- CuFe2S3 (Pnma), neutral H interstitial, 24-atom cell, from the pure elements: AM05 (remark: doubtful: it includes the strain energy of another functional's geometry) formation enthalpy 0.3 eV
- monoclinic Ca$_{2}$TeO$_{5}$ (C2/c, No. 15), neutral Te vacancy defect, relative to the pure elements, supercell of 32 atoms: HSE06 hybrid DFT (remark: doubtful: it includes the strain energy of another functional's geometry) formation enthalpy 9.2 eV
- NbAu2 (I4/mmm), neutral Au-on-Nb antisite, 27-atom cell, Nb-rich: HSE06 hybrid DFT (remark: doubtful: it includes the strain energy of another functional's geometry) formation enthalpy 1.1 eV
- In4Ga3AlSb8 (Cm), neutral In-on-Ga antisite (site 3 of 3), 32-atom cell, from the pure elements: SevenNet-0 (machine-learned potential) formation enthalpy 0.0 eV
- cubic V$_{2}$Ti (Fd$\bar{3}$m, No. 227), neutral Ti vacancy defect, Ti-rich limit, 24-atom supercell: OFR2 formation enthalpy 3.1 eV
- monoclinic Ni$_{3}$Pd$_{3}$Fe$_{5}$Mn (Cm, No. 8), neutral Ni vacancy defect (site 3 of 3), relative to the pure elements, supercell of 36 atoms: MACE-MPA-0 (machine-learned potential) formation enthalpy 1.8 eV
- cubic InNi$_{4}$Y (F$\bar{4}$3m, No. 216), neutral Y on the In site, relative to the pure elements, supercell of 24 atoms: HSE06 hybrid DFT (remark: doubtful: it includes the strain energy of another functional's geometry) formation enthalpy 0.0 eV
- trigonal In$_{2}$Zn$_{2}$Au$_{4}$Ca$_{3}$ (P$\bar{3}$m1, No. 164), neutral native Zn interstitial, relative to the pure elements, supercell of 33 atoms: HSE06 hybrid DFT (remark: doubtful: it includes the strain energy of another functional's geometry) formation enthalpy 0.1 eV
- tetragonal SnGaAg$_{2}$Sr (I4mm, No. 107), neutral Ga on the Ag site, relative to the pure elements, supercell of 25 atoms: r2SCAN meta-GGA formation enthalpy -0.4 eV
- cubic Al$_{2}$La$_{6}$O (Fm$\bar{3}$m, No. 225), neutral Al on the La site, relative to the pure elements, supercell of 36 atoms: GGA-PBEsol (remark: doubtful) formation enthalpy 0.4 eV
- tetragonal CdSrCs$_{2}$As$_{2}$ (P$\bar{4}$m2, No. 115), neutral As on the Cd site, relative to the pure elements, supercell of 48 atoms: MS1 (remark: doubtful: it includes the strain energy of another functional's geometry) formation enthalpy 1.0 eV
- Pt5Cu7 (C2/m), neutral Cu-on-Pt antisite (site 3 of 3), 36-atom cell, Pt-rich: HSE06 hybrid DFT (remark: doubtful: it includes the strain energy of another functional's geometry) formation enthalpy 0.3 eV
- GaAl5As5Sb (P3m1), neutral Al-on-Ga antisite, 48-atom cell, from the pure elements: GGA-PBEsol formation enthalpy -0.2 eV
- NbPt6Sn (P4/mmm), neutral Pt-on-Nb antisite, 32-atom cell, from the pure elements: r²SCAN+SOC formation enthalpy 1.9 eV
- monoclinic Cu$_{4}$Pd$_{8}$La (C2/m, No. 12), neutral Pd vacancy defect (14-fold site), relative to the pure elements, supercell of 26 atoms: HSE06 hybrid DFT (remark: doubtful: it includes the strain energy of another functional's geometry) formation enthalpy 1.4 eV
- tetragonal Pd$_{4}$Hf$_{3}$Mg (P4/mmm, No. 123), neutral Hf on the Pd site, relative to the pure elements, supercell of 32 atoms: MACE-MPA-0 (machine-learned potential) formation enthalpy 1.9 eV